DFT results

RbFeF3 (Cmmm) | r2SCAN linear response | mean-field T_N from linear-response exchange constants: 242 K
CoZnSe$_{2}$ (I$\bar{4}$2d, #122), transition: Néel | r2SCAN linear response, mean field | mean-field T_N from linear-response exchange constants: 393 K
TiTl$_{2}$Cl$_{5}$ (P4/mmm, #123) | r2SCAN linear response, mean field | mean-field T_N from linear-response exchange constants: 69 K
NiAs-type MnSe (P63/mmc), transition: Néel | PBE+U linear response, mean field | mean-field T_N from linear-response exchange constants: 386 K
CoOF (Pmn2$_{1}$, #31), transition: Néel | r2SCAN linear response | mean-field T_N from linear-response exchange constants: 1158 K | paramagnetic Curie temperature θ$_{p}$ from linear-response theory: -1313 K | width of the magnon spectrum calculated by linear response: 181 meV | magnon velocity v$_{m}$ calculated by the linear-response method: 63.0 km/s
Mn$_{5}$Na$_{5}$P$_{4}$N (C2/m, #12), transition: Néel | r2SCAN linear response | mean-field T_N from linear-response exchange constants: 1504 K | paramagnetic Curie temperature θ$_{p}$ from linear-response theory: -3155 K | width of the magnon spectrum calculated by linear response: 185 meV
FeSmN$_{2}$ (P3$_{1}$21, #152) | r2SCAN linear response, mean field | mean-field T_N from linear-response exchange constants: 2468 K
Cs$_{2}$FeO$_{5}$P (Cc, #9), transition: Néel | r2SCAN linear response, mean field | mean-field T_N from linear-response exchange constants: 1071 K
rock-salt MnTe (Fm$\bar{3}$m, #225) | r2SCAN linear response, mean field | mean-field T_N from linear-response exchange constants: 124 K